bixbyite In2O3 in Ia-3, Se on O's site, net spin 0 μB at charge +2 and 1 μB at charge +1 / HISS (remark: one charge is never the lowest (negative U); the host also self-traps holes; such values missed their lab check) / vertical luminescence energy for valence-band hole capture, initial defect charge +1 0.45 eV
the first transition state in the aqueous cleavage of the Si-N bond of Si(NH2)(OH)2-NH2 (a cluster model of silicon nitride) by H3PO4 with H3O⁺, 3 further explicit waters, etchant at 1 mol/L, its parts already together, associative path; at this point: Si-O forms / B3LYP-D4/C-PCM / Si–N distance to the leaving group 1.822 Å / magnitude of the imaginary wavenumber 60 1/cm / d(Si–O) of the forming bond 2.630 Å / angle between the forming bond and the leaving-group bond 72 degrees
RhCl(CO)2 adsorbed on a MnP-type RhSi(011) slab (axes b < a < c), Si-terminated and precovered with 7.6 Cl per nm², 1.58 nm² cell / r²SCAN+rVV10//rev-vdW-DF2 (remark: the same calculation in rev-vdW-DF2 missed its lab check on clean surfaces; the layer rearranges into a higher form than its reference, and a lower one may exist; an adsorbed state may be short-lived; it may split as it lands) / E_ads − E_ads(clean surface), positive if weaker 1.48 eV
ZrN in Fm-3m, cubic, single Zr vacancy at the cation-centred coherent (111) twin interface / PBEsol on r²SCAN geometries (remark: not checked against measurements; the reference site may not be converged) / segregation energy at the site closest to the fault plane (negative = bound) 0.715 eV / segregation energy at the lowest-energy site near the fault (negative = bound) 0.157 eV
a-In-Ga-Zn-O (In:Ga:Zn = 4:2:3) containing an O_i defect, mean over sites / r²SCAN + transition-state theory (remark: a learned potential made the glass; not checked against measurements; it may sooner change its charge at most sites; a lower hop is often missed) / log10 of the lowest-barrier hop rate per second, charge 0, O-O bond passing to another pair of O, at 100 °C 0.2 / log10 of the lowest-barrier hop rate per second, charge 0, O-O bond passing to another pair of O, at 250 °C 3.9 / log10 of the lowest-barrier hop rate per second, charge 0, O-O bond passing to another pair of O, at 400 °C 5.9
amorphous indium gallium oxide with an atomic In:Ga ratio of 1:1, O atom (neighbours Ga at 1.87 Å (which has 5 O), Ga at 2.11 Å (3 O), In at 2.23 Å (6 O), In at 2.30 Å (5 O); 2.84 Å from the defect) at an O vacancy holding one H (charge -1; as H on metal; the missing O was bonded to 3 In and 1 Ga; nearest metals Ga at 1.9 Å, In at 2.4 Å, In at 2.6 Å, In at 2.7 Å and In at 3.1 Å) / HSE06 ΔSCF on r²SCAN geometries (remark: not checked against measurements; a learned potential made the glass; it may ionize in a larger cell; metals trap two of the electrons, and in HSE06 such forms are almost never as stable as charge +1; includes a lasting rearrangement of the glass; without the cell's charged background, about 0.2 eV higher per unit of positive charge) / oxygen 1s core-level binding energy minus its mean value in the film without defects 0.30 eV
a free-standing (001) film of 4 cation layers cut from tetragonal (P42/nmc) Hf0.5Zr0.5O2, indexed on a 3.6 × 3.6 × 5.2 Å cell, Hf and Zr in alternate planes, in-plane lattice relaxed, with areas as cut, bare / HSE06 on r²SCAN+rVV10 geometries (remark: not checked against measurements; the film left that phase as it relaxed, and what it became depends on the search; the k-mesh can miss a band edge) / E_vac − E_CBM averaged over both faces 3.12 eV
SiO2 on polar-face GaN, added Cl atom (bonded to 1 O at 1.73 Å; 1.2 Å into the amorphous SiO2 from the interface at the Ga face (0001) of GaN) at a Ga dangling bond (backed by three N) with added Cl (charge +2; 0.1 Å into the amorphous SiO2 from the interface at the Ga face (0001) of GaN) in a stack / HSE06 (remark: one small model of the interface; the passivant doesn't stay bonded at the defect; the defect has rebonded away from its first site) / ground-state intrinsic atomic orbital charge q_IAO of Cl 0.47 e
RuAl(110) with 4.0 F per nm² on its terrace, etch step *RuF3 + *F → RuF4(g) (the Ru is an adatom, and takes F from the terrace), 1.00 nm² cell / r²SCAN+rVV10 (remark: r2SCAN+rVV10's magnetism here may be an artefact; the open-shell product is less sure) / ZPE correction to the reaction energy with products fully separated -0.05 eV
amorphous indium zinc oxide with an atomic In:Zn ratio of 5:1, In atom (bonded to 5 O; to 6 O without the defect; 2.49 Å from the defect) at an O vacancy (charge 0; the missing O was bonded to 4 In; nearest metals In at 1.9 Å, In at 2.3 Å, In at 2.5 Å, In at 2.7 Å and Zn at 3.1 Å) / r2SCAN (remark: such values missed their lab check, which had only other elements; a learned potential made the glass; it may ionize in a larger cell) / nuclear quadrupole interaction constant C_Q(¹¹⁵In) 326 MHz / quadrupolar asymmetry parameter η_Q 0.44
Ru in P63/mmc, hexagonal, ordered alloy formed by replacing 1 out of every 16 Ru atoms with Nb, neutral Ru15Nb cell of symmetry P-6m2, in tension along [0001], other stresses relaxed / r2SCAN / volume change at 11.1% tensile strain 6.6 % / volume change at 12.5% tensile strain 7.3 % / volume change at 15% tensile strain 8.6 %
SiCl4* → SiCl3* + Cl*, Ni/Si-terminated NiSi(111), 0.6 iPr-dad nm⁻² precoverage, 1.54 nm² cell, iPr-dad: 1,4-diisopropyl-1,4-diazabutadiene / optB88-vdW//rev-vdW-DF2 (remark: the same calculation in rev-vdW-DF2 missed its lab check on clean surfaces' barriers; the saddle is mainly another motion than the bond's breaking; the clean surface's cell may differ in width) / transition-state energy relative to that on the clean surface, both referenced to the gas phase -0.30 eV
bare 4H-SiC(11-20) surface, etch step XeF2(g) → F (on 1 Si) + XeF (on 1 C) (XeF2 breaking its Xe-F bond), 1.07 nm² cell / r²SCAN+rVV10 (remark: not checked against measurements) / reaction energy from the separated reactants to the product -4.19 eV
(0001) face of beta-Si3N4 bearing 6.0 fluorine atoms and 6.0 NH per square nanometer, ligand transfer F* + Si(CH3)3(NMe2) → NMe2* + SiF(CH3)3, which hands NMe2 to a top Si atom (originally bonded to 3 N and 1 F), 1.50 nm² cell / rev-vdW-DF2//r²SCAN+rVV10 (remark: r2SCAN+rVV10 missed its lab check on barriers) / E_a from the adsorbed state 2.17 eV / saddle-point energy relative to the separated reactants 1.73 eV / reverse reaction barrier with the products still adsorbed 2.26 eV / overall activation energy with desorption included, taken as the largest climb from any state to a later one 2.17 eV
bare Co(0001) surface, surface Co atom (bonded to 9 Co, and to C and Co of the adsorbate; level with the adsorbate-free surface's top heavy atom; one of 2 alike) beside intact adsorbed CoCp(CO)2, coverage 1.19 per nm² / PBEsol ΔSCF on r²SCAN+rVV10 geometries (remark: its lab check passed, but had no case like this; about the mean of a spin-split line) / Co 2p3/2 CLS relative to the substrate component -0.06 eV
interstitial Al at the Σ5 (310)[001] symmetric tilt grain boundary in rock-salt TiN, one solute atom per 0.57 nm² / RPBE (remark: not checked against measurements) / Rice-Wang strengthening energy per solute atom (positive = strengthening, negative = embrittling), solute in its most stable site on either fracture surface -1.54 eV